Calculated properties

crystal; space group; system; theory; remark; result
monoclinic Ga2O3; -; Ga-site Ca complexed with Ga-site Fe, minimum-energy configuration at every charge state; HSE06; "the supercell may bias an open shell's anisotropy; not checked against measurements"; "strain derivative of the defect formation energy, dE_f/dε, for biaxial tension in the (001) plane, q = -1, EF at the VBM -251 meV/%; dE^f/dε under [100] uniaxial tension, charge state -1, EF = EV -59 meV/%"
amorphous In-Ga-Zn oxide (In:Ga:Zn = 1:2:1); -; "O atom (bonded to 1 In, 1 Ga and 1 Zn; 3.37 Å from the defect) at an O vacancy holding one H (charge -1; as H on metal; the missing O was bonded to 1 In and 2 Zn; nearest metals Zn at 1.7 Å, Zn at 1.9 Å, In at 2.3 Å, Ga at 3.3 Å and Ga at 3.7 Å)"; HSE06 on r2SCAN geometries; "such values missed their lab check; a learned potential made the glass; metals trap two of the electrons, and in HSE06 such forms are almost never as stable as charge +1"; ¹⁷O NMR quadrupolar coupling parameter C_Q 4.56 MHz
AlN(0001) carrying 0.75 F per outermost Al atom, with 4.0 N/nm² each replaced by 3 F; -; reaction N(surface) + 3 HF(g) → 3 F(surface) + NH3(g), surface area of 1.00 nm² per cell; HSE06//r2SCAN+rVV10; "not checked against measurements; a rebuilt layer, which a real surface needn't reach; the polar slab has an unscreened field"; "ΔEr averaged over coverage from 0 to this value -4.06 eV; mean differential reaction energy over the coverage step from 3.0 per nm² to this coverage -3.79 eV"
the reaction N2H4* → 2 NH2* on Mo(110) precovered with 1.8 CH2CHCHCH2 per nm²; -; 1.12 nm² cell; rev-vdW-DF2; "not checked against measurements; the layer has a lower arrangement that the search missed"; reaction energy for separately adsorbed reactants and products -3.07 eV
the gas-phase protolysis MoH(NH2)Cp2 + NH3 → Mo(NH2)2Cp2 + H2; -; -; ωB97M-V//ωB97X-D3(BJ); this method missed its lab check on activation energies; activation enthalpy ΔH‡ at 298 K for the singlet pathway from isolated reactants 185.7 kJ mol⁻¹
SiH2Cl2 adsorbed on Ru/Si-terminated CsCl-type RuSi(110) precovered with 6.2 CO per nm²; -; in-plane cell area 0.97 nm²; rev-vdW-DF2; this method missed its lab check on clean surfaces; adsorbate binding energy (negative = attractive) -1.13 eV
rock-salt MgO; -; interstitial O, net magnetization 1 μB (q = -1), 0 μB (q = -2); HISS; one charge is never the lowest (negative U); "generalized coordinate change ΔQ, charge states -1/-2 4.98 amu^½ Å; largest single-atom relaxation between charge states -1 and -2 0.88 angstrom"
O dangling bond (one Al back-bond) near the a-Al2O3/1L-MoS2 interface; -; 0.9 Å into the amorphous Al2O3 from interface 2, total charge 0, reaction: O-H → bare O + H on a nearby anion; r2SCAN+rVV10 + harmonic transition-state theory; "one path at one site in one model; a route with other bond changes is lower; only H's modes are counted; no tunnelling; not checked against measurements"; "forward H/D kinetic isotope effect at 125 °C 3.6; forward H/D kinetic isotope effect at 400 °C 2.4; factor by which the reverse reaction is faster with hydrogen than with deuterium at 125 °C 1.5; factor by which the reverse reaction is faster with hydrogen than with deuterium at 400 °C 1.4"
CH2C(CH2)N on (010)-oriented NiSi with a mixed Ni/Si terminating layer (crystal axes chosen so that b < a < c); -; -; rev-vdW-DF2; -; "net adsorbate charge (Bader partitioning of the electron density) -1.92 e; ΔΦ_ads at an area of 1.16 nm² per adsorbate -0.43 eV; maximum harmonic vibrational wavenumber of the adsorbate 3115 cm⁻¹"
Ge–N hydrolysis step in wet etching of surface-oxidized germanium nitride by aqueous acid (H3O⁺ on the GeF3-NH2 cluster); -; 3 additional explicit water molecules, 1 M etchant, associative mechanism; LC-ωPBE-D3(BJ)/SMD//B3LYP-D4; "this method missed its lab check; the change with temperature is unreliable"; "per-bond log10 TST rate (rate in s⁻¹) for 1 M etchant at T = 80 °C -2.6; per-bond log10 TST rate (rate in s⁻¹) for 1 M etchant at T = 160 °C 0.3"
reaction NiCp(NO)* → Ni(Cp)* + NO* on Al/Ni-terminated NiAl(110) precovered with 6.4 CH3 per nm²; -; in-plane cell area 0.94 nm²; harmonic transition-state theory on RPBE//rev-vdW-DF2; "the saddle has no imaginary mode on a rigid slab; may be too fast, as any rise to the separated fragments isn't counted; the reactant is unbound in this method, so this means little"; "log10 k_fwd (s⁻¹) at 200 °C 3.9; log10 k_fwd (s⁻¹) at 300 °C 5.5; log10 k_fwd (s⁻¹) at 400 °C 6.6"
α-quartz SiO2(10-10) with 7.6 vicinal silanols per nm²; -; "W atom (in F5W; bonded to 5 F, and to O of the surface) of the adsorbed product of the step O-H* + WF6 → O-WF5* + HF, coverage 0.76 per nm²"; HSE06 ΔSCF on r2SCAN+rVV10 geometries; "not checked against measurements; the product may have lower forms; less sure, as electrons probably drifted into a level that the hole pulls down; less sure for a transition metal in a compound"; ΔEB(W 4f7/2) relative to W bound to 6 F in WF6(g) -1.85 eV
MoSi2; I4/mmm; (001) cleavage through a layer of substitutional Nb on Mo sites, C11b-type structure, Nb coverage 2.44 nm⁻² (1 per 4 in-plane primitive cells), neutral supercell, cut across a 1.33 Å interplanar gap, both faces Si-terminated; r²SCAN; not checked against measurements; "change in rigid work of separation per Nb atom relative to the pure crystal -0.12 eV; maximum traction under rigid separation 34.6 GPa; relative shift of the maximum traction from the pure-crystal value -2.1 %"
decomposition of adsorbed cyclic CH2CH2CH2CH2CH2CH2CH2CH into adsorbed cyclic CH2CH2CH2CH2CH2CH2CHCH plus adsorbed H on θ-CuAl2(101) with Al/Cu termination; -; -; optB88-vdW//rev-vdW-DF2; not checked against measurements; reaction energy for separately adsorbed reactants and products 0.53 eV
Si(100)-(2×1):H with one H per dimer atom; -; etch step (*Si)2(*SiH)Si• + PF5(g) → (*Si)2(*SiH)SiF + PF4(g) (the dangling bond taking F from PF5), simulation cell of 1.18 nm²; HSE06-D3(BJ)//r2SCAN+rVV10; "not checked against measurements; other bonds change too"; "E(separated products) − E(separated reactants) -0.18 eV; ΔE_rxn from isolated reactants to adsorbed products (before desorption) -0.52 eV; desorption energy of the gas-phase product 0.35 eV"
α-Al2O3; R-3c; N on O's site next to Zn on Al's site, charge +1, spin 1/2, about C1 symmetry, nucleus: N with 1 O at 1.42 Å, 2 Al at 1.94 to 2.03 Å and 1 Zn at 2.22 Å, part of the defect and with the most spin; PBEsol on HSE06 geometries; this charge is never the stable one; "a_iso(¹⁴N) 18.9 MHz; ¹⁴N dipolar HFCC A_dip (A∥ = A_iso + 2A_dip) 33.0 MHz; e²Qq/h (¹⁴N) -6.86 MHz; atomic spin population (Voronoi partitioning) 0.615 electrons"
Zr adatom on Pt(111); -; -; r2SCAN+rVV10; the program warned about an electronic state; "distance to the closest Pt atom at the transition state for the easiest surface hop 2.40 angstrom; elevation above the unadsorbed surface's outermost atom at the activated state of the easiest hop 1.81 angstrom; Bader charge at the transition state for the most favourable hop 1.65 e; magnitude of the adatom's Hirshfeld magnetic moment (spin only) at the easiest hop's transition state 0.00 μ_B"
wurtzite GaN; P63mc; Mo on Ga's site, charge +1, spin 1, about C3v symmetry, nucleus: N with 3 Ga at 1.98 Å and 1 Mo at 2.02 Å, 2.02 Å from the atom with the most spin; HSE06; -; "principal component of A(¹⁴N) with the smallest absolute value -1.50 MHz; ¹⁴N principal hyperfine coupling constant (middle by magnitude) -1.50 MHz; largest-magnitude principal component of the nitrogen-14 hyperfine interaction -4.69 MHz; core contribution to A_iso(¹⁴N) -0.81 MHz"
the reaction Ru(Me-amd)2(CO)2* → Ru(CH3NC(CH3)NCH2)(Me-amd)(CO)2* + H* on Al/Ru-terminated RuAl(110); -; Me-amd: N,N'-dimethylacetamidinate; RPBE//rev-vdW-DF2; -; "transition-state energy relative to the adsorbed reactant 0.38 eV; transition-state energy referenced to the vapor-phase reactant -0.27 eV"
regular aluminum–oxygen bond near the interface of amorphous Al2O3 on SnO(001); -; 0.4 Å into the amorphous Al2O3 from interface 1, total charge 0, reaction: Al-O + HF → Al-F + H-O; r2SCAN+rVV10; "one path at one site in one model; the bonds that change differ from those named; an end point may not be fully relaxed; may include a change elsewhere in the stack; more than one step, with one saddle converged; HSE06 and r2SCAN have different tops; not checked against measurements"; barrier height for the reverse reaction 1.49 eV
amorphous indium-zinc oxide (5:1 In:Zn); -; "O atom (bonded to 4 In; 3.15 Å from the defect) at interstitial H (charge +1; as a hydroxyl; nearest metals In at 2.6 Å, In at 2.8 Å, In at 2.9 Å, In at 2.9 Å and In at 3.1 Å)"; r²SCAN; "such values missed their lab check; a learned potential made the glass"; "¹⁷O NMR quadrupolar coupling parameter C_Q 2.47 MHz; asymmetry ηQ of the quadrupole coupling tensor 0.22"
Ge(100)-(2×1), with one H on each dimer atom, after adsorbing 1.6 HCl per nm²; -; reaction HCl(g) → HCl(surface, split or whole), 1.28 nm² cell; r2SCAN+rVV10; "this method missed its lab check on metals; a rebuilt layer, which a real surface needn't reach"; "ΔEr averaged over coverage from 0 to this value -0.70 eV; mean differential reaction energy over the coverage step from 0.8 per nm² to this coverage -0.71 eV"
perovskite CaTiO3:Sr,Zr (4 Sr_Ca + 4 Zr_Ti per 8 f.u.); -; single SQS, zero stress, space group P1; HSE06 on r2SCAN+rVV10 geometries; not checked against measurements; calculated band gap Eg 4.27 eV
single aluminum vacancy near the interface of fully strained Al0.25Ga0.75N on (0001)-oriented GaN; -; 6.1 Å into Al0.25Ga0.75N from interface 2, the N-polarity (000-1) surface of GaN adjoining Al0.25Ga0.75N, 4 N first neighbours; r²SCAN; "one site in one model; the defect moves or rebonds away from this site; a broken-symmetry spin state; the same calculation in HSE06 missed its lab check"; "disproportionation energy U_eff for 2 D^q → D^(q+1) + D^(q−1), q = +2 -0.42 eV; disproportionation energy U_eff for 2 D^q → D^(q+1) + D^(q−1), q = +1 0.03 eV"